First-principles data

Within B3LYP-D4/C-PCM with 12 explicit outer waters, the [WO(C6H4O2)(C6H5O2)2] species in an aqueous medium (octahedral, singlet, ligand bound by 4 phenolic O and 1 phenolic OH, protonated at coordinated phenolic O and phenolic O; ligand, in any protonation state: catecholate) is found to have an average bond distance between W and the ligand's phenolic O of 1.946 Å, a mean bond length from W to the ligand's phenolic OH of 2.311 Å, a mean bond length ⟨W–O_oxo⟩ of 1.728 Å, a number of hydrogen bonds donated to outer-sphere water molecules of 2 and a number of hydrogen bonds accepted from outer-sphere water molecules of 4.